Calculated properties

[r2SCAN] copper indium oxide (Cu₆InO₈) [#225]: mean Bader basin volume (Cu) = 14.0 Å³, mean Bader basin volume (In) = 10.9 Å³, mean Bader basin volume (O) = 11.5 Å³
[r2SCAN] Ag₇Te₃S [#8]: mean Bader basin volume (Ag) = 21.2 Å³, mean Bader basin volume (Te) = 31.8 Å³, mean Bader basin volume (S) = 23.1 Å³
[r²SCAN+U] strontium iron oxide (Sr₁₀Fe₁₀O₂₉) [#47]: mean Bader basin volume (Sr) = 15.2 Å³, mean Bader basin volume (Fe) = 7.1 Å³, mean Bader basin volume (O) = 12.1 Å³
[r²SCAN+rVV10] protactinium tin chloride (PaSnCl₆) [#148]: mean Bader basin volume (Pa) = 19.7 Å³, mean Bader basin volume (Sn) = 22.0 Å³, mean Bader basin volume (Cl) = 32.3 Å³
[r2SCAN] intermetallic Y₄Ni₃Ir [#25]: mean Bader basin volume (Y) = 16.5 Å³, mean Bader basin volume (Ni) = 23.0 Å³, mean Bader basin volume (Ir) = 29.3 Å³
[r²SCAN+rVV10] Y8SiTe4Se3 [R-3m]: mean Bader basin volume (Y) = 16.7 Å³, mean Bader basin volume (Si) = 34.3 Å³, mean Bader basin volume (Te) = 40.1 Å³, mean Bader basin volume (Se) = 32.1 Å³
[r²SCAN+rVV10] barium tin telluride (BaSn₅Te₇) [#63]: mean Bader basin volume (Ba) = 29.0 Å³, mean Bader basin volume (Sn) = 24.7 Å³, mean Bader basin volume (Te) = 39.9 Å³
[r2SCAN] intermetallic Sr₂PtZn₇ [#115]: mean Bader basin volume (Sr) = 18.9 Å³, mean Bader basin volume (Pt) = 26.4 Å³, mean Bader basin volume (Zn) = 19.1 Å³
[r2SCAN] Sr6ZnIn [I4/mmm]: mean Bader basin volume (Sr) = 39.7 Å³, mean Bader basin volume (Zn) = 49.8 Å³, mean Bader basin volume (In) = 60.7 Å³
[r2SCAN] titanium gallium arsenide (Ti₅Ga₂As) [#38]: mean Bader basin volume (Ti) = 12.3 Å³, mean Bader basin volume (Ga) = 22.0 Å³, mean Bader basin volume (As) = 23.2 Å³
[r²SCAN+rVV10] Tl₃IClF [#11]: mean Bader basin volume (Tl) = 29.2 Å³, mean Bader basin volume (I) = 47.1 Å³, mean Bader basin volume (Cl) = 30.2 Å³, mean Bader basin volume (F) = 14.5 Å³
[r2SCAN] gadolinium palladium antimonide (Gd₃Pd₆Sb₅) [#59]: mean Bader basin volume (Gd) = 18.4 Å³, mean Bader basin volume (Pd) = 20.1 Å³, mean Bader basin volume (Sb) = 24.1 Å³
[r2SCAN] Sm2Ru5Ga9 [I4/mmm]: mean Bader basin volume (Sm) = 17.3 Å³, mean Bader basin volume (Ru) = 18.5 Å³, mean Bader basin volume (Ga) = 14.3 Å³
[r2SCAN] intermetallic Rh₇Zn [#225]: mean Bader basin volume (Rh) = 14.2 Å³, mean Bader basin volume (Zn) = 10.0 Å³
[r²SCAN+rVV10] LaZnInSe3 [Cmcm]: mean Bader basin volume (La) = 21.7 Å³, mean Bader basin volume (Zn) = 14.4 Å³, mean Bader basin volume (In) = 29.6 Å³, mean Bader basin volume (Se) = 34.8 Å³
[r2SCAN] intermetallic Y₄ZrZn₅ [#123]: mean Bader basin volume (Y) = 17.4 Å³, mean Bader basin volume (Zr) = 18.2 Å³, mean Bader basin volume (Zn) = 25.9 Å³